Calculated properties

| compound | space group | theory | μ_0M_s [T] | spin polarization ratio at the Fermi level [%] |
|---|---|---|---|---|
| tetragonal AlInNi2Co2Mn2 | P-4m2 | DFT-r2SCAN | 1.17 | 58 |